Computed values

AgRuSrP [No. 129], neutral Sr vacancy, 32-atom host supercell, chemical potentials taken from the elemental phases by PET-OMAD-S (machine-learned potential) => defect formation energy 2.56 eV
NbV3Te8 [R-3m], sheet, 2 layers by HSE06+D3(BJ) => net moment 0.50 μB/atom